Calculated properties

## trigonal Ge<sub>5</sub>Si<sub>7</sub> in #156, -1.5% biaxial strain in the (10-10) plane
hybrid DFT (HSE06) results
remark: doubtful: the result may owe much to the strain of another method's geometry
calculated minimum vertical band gap: 0.807 eV

## ScSbSeTe<sub>2</sub>, 2D slab
DFT (PBE) results
calculated minimum vertical band gap: 0.905 eV

## monoclinic ordered Si<sub>1.5</sub>Ge<sub>1.5</sub>N<sub>4</sub> in #6, -0.5% biaxial strain in the (001) plane
HSE06@PBE results
calculated minimum vertical band gap: 4.702 eV

## InGa3Se4 in P3m1, +2% biaxial strain in the (0001) plane, other dimensions held
PBE+D3(BJ) results
calculated minimum vertical band gap: 0.230 eV

## trigonal SrCdZnAs<sub>2</sub> in #156, +3% biaxial strain in the (0001) plane, other dimensions held
hybrid DFT (HSE06) results
calculated minimum vertical band gap: 0.629 eV

## hexagonal MoSeTe in #186
DFT (r2SCAN) results
calculated minimum vertical band gap: 1.379 eV

## rhombohedral ordered Cd<sub>0.2</sub>Mg<sub>0.8</sub>S in #160
DFT (r2SCAN) results
calculated minimum vertical band gap: 2.905 eV

## ferroelectric LiNbO<sub>3</sub> in #161, +1.2% uniaxial strain along [0001]
HSE06@PBE results
calculated minimum vertical band gap: 5.494 eV
experiment: unstrained LiNbO3 (R3c): smallest direct gap 3.9 eV (single crystal, 298 K, direct transition)